Calculated properties

At the r2SCAN+rVV10 level, a free-standing (101) film of 8 cation layers cut from polar orthorhombic (Pca21) ZrO2 (polar axis c, with 5 H2O taken up on each face per 37 Å² cell) (remark: not checked against measurements; it may have no barrier to the lower form; only metastable) shows an avg. cation Bader charge, cation layer no. 1 from positive polar face of 2.71 e, an avg. cation Bader charge, cation layer no. 2 from positive polar face of 2.68 e, an avg. cation Bader charge, cation layer no. 3 from positive polar face of 2.69 e, an avg. cation Bader charge, cation layer no. 4 from positive polar face of 2.68 e, an avg. cation Bader charge, cation layer no. 5 from positive polar face of 2.69 e and an avg. cation Bader charge, cation layer no. 6 from positive polar face of 2.68 e. At the r2SCAN+rVV10 level, a vacuum-separated Hf$_{0.5}$Zr$_{0.5}$O$_{2}$ (010) slab containing 6 cation planes and constructed from the non-centrosymmetric orthorhombic structure (space group Pca2_1) (polar c axis, alternating Hf/Zr planes, 1 × (O → 2 Cl) per 27 Å² surface cell on each side) (remark: not checked against measurements) shows an average cation Bader charge in cation layer 1 from the surface (averaged over both surfaces) of 2.57 e, an average cation Bader charge in cation layer 2 from the surface (averaged over both surfaces) of 2.67 e and an average cation Bader charge in cation layer 3 from the surface (averaged over both surfaces) of 2.67 e. At the r2SCAN+rVV10 level, a free-standing (111) film of 2 cation layers cut from polar orthorhombic (Pca21) HfO2 (polar axis c, with 4 H2O taken up on each face and 1 × (H⁺ taken off on the positive face and H⁺ added on the negative face) per 45 Å² cell) (remark: not checked against measurements) shows an avg. cation Bader charge, cation layer no. 1 from positive polar face of 2.66 e and an avg. cation Bader charge, cation layer no. 2 from positive polar face of 2.66 e.